DFT results

* the reaction CHC* → CH* + C* on Ru(0001) precovered with 3.9 CN per nm², 1.02 nm² cell: rev-vdW-DF2 (remark: not checked against measurements) reaction energy at infinite separation of the adsorbed species -0.11 eV
* bare Mo(110), reaction Si(nPr)(OMe)3 → SiC5H13O2* + CH2O* + H* (in which further bonds part too; Si(nPr)(OMe)3 = trimethoxy(propyl)silane), 1.12 nm² cell: RPBE//r2SCAN+rVV10 (remark: not checked against measurements; other bonds change too) reaction energy with the products still adsorbed and the surface annealed, referenced to the separated reactants -0.90 eV